Computed values

- ZrSi2 (Cmcm), 0.2 at.% excess Zr: r2SCAN + transition-state theory with r2SCAN vibrations (remark: this method missed its lab check on diffusion in compounds; a lower path may exist) diffusion activation energy Q of Si along [010] for net transport, not tracer diffusion, at 300 °C 1.61 eV, base-10 logarithm of the net-transport diffusion coefficient of silicon along [010], as distinct from its tracer value, in cm²/s at 100 °C -24.7, base-10 logarithm of the net-transport diffusion coefficient of silicon along [010], as distinct from its tracer value, in cm²/s at 300 °C -17.1, base-10 logarithm of the net-transport diffusion coefficient of silicon along [010], as distinct from its tracer value, in cm²/s at 400 °C -15.0, pre-exponential factor of the net-transport (non-tracer) diffusion coefficient of Si along the b axis 0.001 cm²/s, activation volume of the non-tracer, net-transport diffusivity of Si in the [010] direction 0.28 atomic volumes
- TiSi2 (Cmcm), 0.2 at.% excess Ti: PBEsol + transition-state theory with r2SCAN vibrations (remark: the same calculation in r2SCAN missed its lab check on diffusion in compounds; leaves out a mechanism that could be faster; a lower path may exist) diffusion activation energy Q of Si along [010] for net transport, not tracer diffusion, at 300 °C 2.00 eV, base-10 logarithm of the net-transport diffusion coefficient of silicon along [010], as distinct from its tracer value, in cm²/s at 100 °C -28.9, base-10 logarithm of the net-transport diffusion coefficient of silicon along [010], as distinct from its tracer value, in cm²/s at 300 °C -19.5, base-10 logarithm of the net-transport diffusion coefficient of silicon along [010], as distinct from its tracer value, in cm²/s at 400 °C -16.9